Computed values

- CoCdO2 (P4/mmm): PET-OMat-S (machine-learned potential) (remark: not the ground state) C44 52.46 GPa, Poisson's ratio from the Hill-averaged bulk and shear moduli 0.343, vL (polycrystal) 5.467 km/s, polycrystalline shear wave velocity 2.673 km/s, θD from the mean sound velocity 390.2 K
- GeSi2C3 (P3m1), on the lattice of PbSi2C3: MACE-MPA-0 (machine-learned potential) C44 94.65 GPa
- simple cubic silicon: vdW-DF-cx C44 12.06 GPa, Poisson's ratio from the Hill-averaged bulk and shear moduli 0.360; vs measured: Si (Fd-3m): Poisson's ratio = 0.22 (298 K)
- Hg4S3Te (P3m1): PET-MAD-S 1.6 (machine-learned potential) C44 10.90 GPa, Poisson's ratio from the Hill-averaged bulk and shear moduli 0.373, vL (polycrystal) 2.978 km/s, polycrystalline shear wave velocity 1.340 km/s, θD from the mean sound velocity 147.7 K
- ZrSSe (P3m1): PBE+D3(BJ) C44 12.89 GPa, Poisson's ratio from the Hill-averaged bulk and shear moduli 0.216
- Sc5InN6 (P-3m1): MACE-MPA-0 (machine-learned potential) C44 115.8 GPa
- YGa2 (P6/mmm): PET-OMat-S (machine-learned potential) C44 55.73 GPa, Poisson's ratio from the Hill-averaged bulk and shear moduli 0.206, vL (polycrystal) 4.704 km/s, polycrystalline shear wave velocity 2.862 km/s, θD from the mean sound velocity 340.4 K
- AlRuLa2O6 (P4/mmm): SevenNet-l3i5 (machine-learned potential) C44 46.04 GPa
- PbSi11 (P3m1): MACE-MPA-0 (machine-learned potential) C44 30.35 GPa
- GaAlSb2 (P3m1): MACE-MPA-0+D3(BJ) (machine-learned potential) C44 22.64 GPa, Poisson's ratio from the Hill-averaged bulk and shear moduli 0.304, estimated Vickers hardness (empirical correlation) 3.915 GPa, vL (polycrystal) 4.336 km/s, polycrystalline shear wave velocity 2.300 km/s, θD from the mean sound velocity 249.6 K; vs measured: Al0.5Ga0.5Sb (alloy, F-43m): Knoop hardness = 335 kgf/mm² (polycrystal)
- Janus SnSSe (P3m1): PET-OMat-S+D3(BJ) (machine-learned potential) C44 9.20 GPa, Poisson's ratio from the Hill-averaged bulk and shear moduli 0.264
- Ca2PH (P3m1): PET-OMat-S (machine-learned potential) C44 3.73 GPa, Poisson's ratio from the Hill-averaged bulk and shear moduli 0.358, vL (polycrystal) 4.522 km/s, polycrystalline shear wave velocity 2.125 km/s, θD from the mean sound velocity 244.6 K